Calculated properties

With SG4, we obtain for Sb₄GaNAs₄ (#82) a volume per atom of 22.8 Å3/atom.

With DFT (LDA), we obtain for InPdF₃ (#221) a volume per atom of 14.6 Å3/atom.

Calculations on BaZnGa (P63/mmc) with DFT-HSE06 yield a volume per atom of 29.6 Å3/atom.

With DFT-r2SCAN, we obtain for A15 Mo₃Ir (ε = +2% along [111], all other strain components zero) an average nearest-neighbour interatomic distance of 2.571 Å, a shortest center-to-vertex distance in the Ir coordination polyhedron of 2.784 Å and a longest Ir–neighbour distance in the first coordination sphere of 2.807 Å.

Calculations on Pb₃Zn₂SeTe₄ (#160) with DFT-PBEsol yield a DOS within ~0.2 eV of EF of 0.106 states/eV per atom.

With DFT-r2SCAN, we obtain for SrThI6 (R-3) (remark: doubtful) a hole effective mass (harmonic mean over directions) of 2.265 m_e.

With RS-DDH, we obtain for Mg₃CdHg₂S₆ (#12) a computed Eg of 2.82 eV.

With BEEF-vdW, we obtain for Cd2HgZnTe4 (Pm) an incompressibility of 33 GPa.

With DFT (LDA), we obtain for Hf₅Pd (#123) a computed Eg of 0.00 eV.

With AK13, we obtain for In₅GaSb₆ (#157) (remark: doubtful: the gap is so narrow that the bands may be inverted) a hole effective mass (harmonic mean over directions) of 0.065 m_e.

Calculations on MAX-phase Nb₂GaC with DFT-r2SCAN (remark: without LO-TO splitting) yield a maximum zone-center phonon frequency (no LO-TO splitting) of 632 cm⁻¹.

Calculations on HgGa₄As₄Te (#160) with DFT-r2SCAN yield a ρ of 6.051 g/cm³, an average nearest-neighbour interatomic distance of 2.491 Å, a cell length a of 4.085 Å, a c of 51.65 Å and a mean distance d_avg of the 4 nearest atoms from the As site of 2.484 Å.

With DFT-PBEsol, we obtain for Ti₂Cu₂InGa (#187) a DOS within ~0.2 eV of EF of 0.905 states/eV per atom, a G_Hill of 66.08 GPa, a Hill-averaged Young's modulus of 169.3 GPa, a second-order elastic constant C11 of 238.1 GPa, a second-order elastic constant C12 of 103.5 GPa and a second-order elastic constant C13 of 77.95 GPa.

Calculations on CdHgZn2Te4 (P-42m) with DFT-PBEsol yield a volume per atom of 31.0 Å3/atom.

Calculations on TaTi₂Ru₃ (#123) with DFT-r2SCAN (remark: without LO-TO splitting) yield a maximum zone-center phonon frequency (no LO-TO splitting) of 313 cm⁻¹.

With DFT-PBEsol, we obtain for Co₃AgC (#221) a magnetic moment of 0.45 μ_B/atom.